First-principles data

RPBE predicts that iridium at the [1-10] tilt Σ3 (112) symmetric coincidence-site-lattice grain boundary in BCC Mo (one segregated atom for every 0.73 nm² of boundary) (remark: the same calculation in r2SCAN missed its lab check) has a segregation energy at the preferred site with respect to the substitutional position in bulk Mo (negative = exothermic) of -0.54 eV.